Computed values

orthorhombic Ge2N2O in Cmc2_1, orthorhombic, neutral Ge vacancy, pure-element reservoirs, 30-atom supercell; MACE-MPA-0 (machine-learned potential); ΔE_f: 8.57 eV
orthorhombic ordered Sc0.5In0.5N in Pmm2, orthorhombic, neutral N vacancy (site 2 of 6), pure-element reservoirs, 24-atom supercell; MACE-MPA-0 (machine-learned potential); ΔE_f: 2.60 eV
hexagonal LiHg3 in P6_3/mmc, hexagonal, neutral Hg vacancy, Hg-rich environment, 24 atoms per supercell; PET-OMat-S (machine-learned potential); ΔE_f: 0.22 eV
triclinic Mg2GaAl3O8 in P1, triclinic, neutral Mg vacancy (site 2 of 2), pure-element reservoirs, 28-atom supercell; DFT-PBEsol (remark: doubtful: it relaxed to a cell whose proportions differ from the given one's by over 8%); ΔE_f: 8.62 eV
NaLiAu2Ge2 in Imm2, neutral Li-on-Na antisite, 24-atom cell, from the pure elements; DFT-PBE (remark: doubtful: it includes the strain energy of another functional's geometry); ΔE_f: -0.40 eV
orthorhombic ordered W0.75Mo0.25S2 in Imm2, orthorhombic, neutral S vacancy (site 3 of 4), pure-element reservoirs, 24-atom supercell; PBE+D3(BJ); ΔE_f: 3.45 eV
orthorhombic SnSi3CGe3 in Pmm2, orthorhombic, neutral Sn antisite on the Si site (next to 2 C), pure-element reservoirs, 32-atom supercell; DFT (LDA) (remark: doubtful: it includes the strain energy of another functional's geometry); ΔE_f: -0.15 eV
rock-salt lead monoselenide in Fm-3m, cubic, neutral interstitial F atom, Se-rich environment, 32 atoms per supercell; PET-MAD-S 1.6 (machine-learned potential); ΔE_f: -2.83 eV
tetragonal CsRbOs4O12 in I-4m2, tetragonal, neutral O vacancy (site 2 of 2), pure-element reservoirs, 36-atom supercell; MACE-MPA-0 (machine-learned potential); ΔE_f: 3.21 eV
Ge7Si3 in R3m, neutral Si vacancy (site 2 of 3), 30-atom cell, Si-rich; DFT-PBEsol (remark: doubtful); ΔE_f: 2.57 eV
tetragonal Ti2CN in P4/mmm, tetragonal, neutral Ti vacancy (next to 4 C and 2 N), +1% biaxial (001) strain, 32-atom supercell, elemental reference states; DFT-PBEsol; ΔE_f: 6.84 eV
MoSSe in Cm, neutral Se vacancy (site 2 of 3), 27-atom cell, from the pure elements; DFT (LDA) (remark: doubtful: it includes the strain energy of another functional's geometry); ΔE_f: 2.90 eV